First-principles data

| formula | case | functional | remark | result |
|---|---|---|---|---|
| gaseous 1,3,5-C6H3F3 | name: 1,3,5-trifluorobenzene | CCSD(T)//ωB97X-D3(BJ) | not checked against measurements; the ion is at best metastable | VDE of the anion 0.41 eV |
| gaseous CoCl2(OMe2) | name: dichloro(dimethyl ether)cobalt | r2SCAN-D4//ωB97X-D3(BJ) | not checked against measurements; an electronic state is unsure | anion VDE (anion is a weakly bound complex of fragments) 2.84 eV |